| formula | symmetry | case | theory | basal-plane ρλ [10⁻¹⁶ Ω m²] | ρλ along the c-axis [10⁻¹⁶ Ω m²] |
|---|---|---|---|---|---|
| WMoN | R3m, #160 | constrained to the TaMoN lattice | GGA-PBE | 9.944 | 14.25 |